Simulation summary

glassy Ga2O3, O atom (bonded to 2 Ga at 1.79 to 1.83 Å), quenched structure 5, no defects by LAK on r2SCAN geometries (remark: such values missed their lab check; a learned potential made the glass) => oxygen-17 quadrupolar coupling C_Q 5.12 MHz
amorphous In-Ga-Zn-O (In:Ga:Zn = 1:4:1), O atom (bonded to 2 Ga and 1 Zn; to 1 In and 2 Ga without the defect; 1.70 Å from the defect) at interstitial H (charge -1; as a hydroxyl; nearest metals Ga at 2.4 Å, In at 2.4 Å, Ga at 2.5 Å, Zn at 2.6 Å and Ga at 2.7 Å) by LAK on r2SCAN geometries (remark: such values missed their lab check; a learned potential made the glass; metals trap two of the electrons, and in HSE06 such forms are almost never as stable as charge +1) => oxygen-17 quadrupolar coupling C_Q 3.18 MHz
amorphous In-Ga-Zn-O (In:Ga:Zn = 4:1:1), O atom (bonded to 4 In at 2.10 to 2.22 Å), quenched structure 5, no defects by r2SCAN with semicore states (remark: such values missed their lab check; a learned potential made the glass) => oxygen-17 quadrupolar coupling C_Q -1.81 MHz
amorphous In-Zn-O with In:Zn = 2:1, O atom (bonded to 3 In and 1 Zn at 2.13 to 2.30 Å), quenched structure 3, no defects by LAK on r2SCAN geometries (remark: such values missed their lab check; a learned potential made the glass) => oxygen-17 quadrupolar coupling C_Q 2.43 MHz
amorphous In-Ga-Zn oxide (In:Ga:Zn = 3:2:1), O atom (bonded to 3 In; to 4 In without the defect; 3.88 Å from the defect) at interstitial H (charge -1; as a hydroxyl; nearest metals In at 2.6 Å, Ga at 2.6 Å, In at 2.6 Å, In at 2.6 Å and Ga at 2.9 Å) by DFT-r2SCAN (remark: such values missed their lab check; a learned potential made the glass; it may ionize in a larger cell; metals trap two of the electrons, and in HSE06 such forms are almost never as stable as charge +1) => oxygen-17 quadrupolar coupling C_Q 3.79 MHz, EFG asymmetry parameter η 0.31
amorphous In-Ga-Zn-O (In:Ga:Zn = 1:2:1), O atom (bonded to 2 Ga and 1 Zn; 3.86 Å from the defect) at interstitial H (charge -1; as a hydroxyl; nearest metals Ga at 2.4 Å, Ga at 2.4 Å, In at 2.8 Å, Ga at 2.9 Å and Ga at 3.0 Å) by HSE06 on r2SCAN geometries (remark: such values missed their lab check; a learned potential made the glass; it may ionize in a larger cell; metals trap two of the electrons, and in HSE06 such forms are almost never as stable as charge +1; includes a lasting rearrangement of the glass) => oxygen-17 quadrupolar coupling C_Q 5.08 MHz
amorphous In-Ga-O with In:Ga = 1:1, O atom (bonded to 3 In; 3.34 Å from the defect) at interstitial H (charge -1; as H on metal; nearest metals Ga at 1.5 Å, In at 2.3 Å, Ga at 3.2 Å, In at 3.3 Å and Ga at 3.3 Å) by HSE06 on r2SCAN geometries (remark: such values missed their lab check; a learned potential made the glass; usually not the lowest form at this charge) => oxygen-17 quadrupolar coupling C_Q 6.15 MHz
amorphous Ga-Zn oxide (Ga:Zn = 2:1), O atom (neighbours Ga at 1.79 Å (which has 4 O), Ga at 1.88 Å (4 O), Ga at 1.98 Å (3 O); 3.05 Å from the defect) at an O vacancy holding one H (charge -1; as H on metal; the missing O was bonded to 3 Ga; nearest metals Ga at 1.5 Å, Ga at 1.7 Å, Ga at 2.1 Å, Zn at 3.6 Å and Ga at 3.6 Å) by HSE06 on r2SCAN geometries (remark: such values missed their lab check; a learned potential made the glass; metals trap two of the electrons) => oxygen-17 quadrupolar coupling C_Q 5.84 MHz, EFG asymmetry parameter η 0.24
amorphous In-Ga-O with In:Ga = 1:2, O atom (bonded to 3 Ga at 1.88 to 1.93 Å), quenched structure 7, no defects by r2SCAN with semicore states (remark: such values missed their lab check; a learned potential made the glass) => oxygen-17 quadrupolar coupling C_Q 6.44 MHz
amorphous In-Ga-Zn oxide (In:Ga:Zn = 10:1:1), O atom (bonded to 4 In; 3.02 Å from the defect) at interstitial H (charge -1; as a hydroxyl; nearest metals In at 2.6 Å, In at 2.6 Å, In at 2.7 Å, In at 2.8 Å and In at 3.1 Å) by HSE06 on r2SCAN geometries (remark: such values missed their lab check; a learned potential made the glass; it may ionize in a larger cell; metals trap two of the electrons, and in HSE06 such forms are almost never as stable as charge +1; the sign means little, as η is near 1) => oxygen-17 quadrupolar coupling C_Q 1.90 MHz
amorphous In-Ga-O with In:Ga = 1:5, O atom (bonded to 3 Ga; 3.39 Å from the defect) at an O vacancy holding one H (charge +1; as H on metal; the missing O was bonded to 1 In and 2 Ga; nearest metals Ga at 1.7 Å, In at 2.2 Å, Ga at 2.8 Å, Ga at 3.0 Å and Ga at 3.3 Å) by DFT-r2SCAN (remark: such values missed their lab check; a learned potential made the glass; includes a lasting rearrangement of the glass) => oxygen-17 quadrupolar coupling C_Q 5.62 MHz, EFG asymmetry parameter η 0.21
amorphous In-Zn oxide (In:Zn = 1:3), O atom (bonded to 1 In and 3 Zn; 3.07 Å from the defect) at an O vacancy with one H 3.0 Å away (charge -1; as H on metal; the missing O was bonded to 1 In and 3 Zn; the metals nearest to the vacant site are Zn at 1.4 Å, Zn at 1.5 Å, In at 2.1 Å, Zn at 2.5 Å and Zn at 3.2 Å) by HSE06 on r2SCAN geometries (remark: such values missed their lab check; a learned potential made the glass; it may ionize in a larger cell; metals trap two of the electrons, and in HSE06 such forms are almost never as stable as charge +1) => oxygen-17 quadrupolar coupling C_Q -1.37 MHz
amorphous In-Zn oxide (In:Zn = 1:1), O atom (neighbours Zn at 1.94 Å (which has 4 O), Zn at 2.08 Å (4 O), Zn at 2.09 Å (4 O), In at 2.18 Å (5 O); 2.6 Å from the defect) at interstitial H (charge -1; as H on metal; nearest metals Zn at 1.7 Å, Zn at 1.8 Å, Zn at 2.8 Å, Zn at 3.1 Å and In at 3.5 Å) by HSE06 on r2SCAN geometries (remark: such values missed their lab check; a learned potential made the glass; usually not the lowest form at this charge) => oxygen-17 quadrupolar coupling C_Q 3.24 MHz, EFG asymmetry parameter η 0.74
amorphous In-Ga oxide (In:Ga = 2:1), O atom (bonded to 3 In and 1 Ga; 2.74 Å from the defect) at an O vacancy with one H 4.1 Å away (charge -1; as H on metal; the missing O was bonded to 1 In and 2 Ga; the metals nearest to the vacant site are In at 1.6 Å, In at 1.6 Å, In at 2.9 Å, In at 3.2 Å and Ga at 3.5 Å) by LAK on r2SCAN geometries (remark: such values missed their lab check; a learned potential made the glass; metals trap two of the electrons, and in HSE06 such forms are almost never as stable as charge +1) => oxygen-17 quadrupolar coupling C_Q 1.56 MHz
amorphous Ga-Zn-O with Ga:Zn = 5:1, O atom (bonded to 2 Ga and 1 Zn; 3.84 Å from the defect) (the lower in coupling of 2 such) at interstitial H (charge +1; as a hydroxyl; nearest metals Ga at 2.4 Å, Ga at 2.5 Å, Ga at 2.9 Å, Ga at 3.0 Å and Ga at 3.0 Å) by HSE06 on r2SCAN geometries (remark: such values missed their lab check; a learned potential made the glass) => oxygen-17 quadrupolar coupling C_Q 4.15 MHz
amorphous In-Zn-O with In:Zn = 5:1, O atom (bonded to 3 In; to 4 In without the defect; 2.60 Å from the defect) at an O vacancy (charge +2; the missing O was bonded to 4 In; nearest metals In at 2.4 Å, In at 2.4 Å, In at 2.6 Å, In at 2.7 Å and In at 3.6 Å) by LAK on r2SCAN geometries (remark: such values missed their lab check; a learned potential made the glass) => oxygen-17 quadrupolar coupling C_Q 4.68 MHz